Calculated properties

Y6GeTe3Se2 (C2/m, no. 12), iodine at the tellurium position (I_Te) (site 1 of 2), 1 in every 9 substituted; LDA; density of states within about 0.4 eV of the Fermi level: 0.424 states/eV per atom
CoNi3GeSi3 (R3, no. 146); r²SCAN; density of states within about 0.4 eV of the Fermi level: 0.330 states/eV per atom
TaPt4Se7Te3 (P3m1, no. 156), bromine at the selenium position (Br_Se) (site 5 of 7), 1 in every 21 substituted; rev-vdW-DF2; density of states within about 0.4 eV of the Fermi level: 0.431 states/eV per atom
Ta4CuGa (I422), Mn substituting for Cu, 1 in 4; r2SCAN+rVV10; density of states within about 0.4 eV of the Fermi level: 0.715 states/eV per atom